Calculated properties

| formula | case | theory | remark | transition level above valence band of bixbyite In2O3 (+2/+1) [eV] | transition level above valence band of bixbyite In2O3 (+1/0) [eV] |
|---|---|---|---|---|---|
| O vacancy with added NH near the interface of amorphous Al2O3 on bixbyite In2O3(001) | z = 0.1 Å into amorphous Al2O3, with z = 0 at interface 1 | HISS | one site in one model; the same calculation in HSE06 missed its lab check | 0.87 | 1.76 |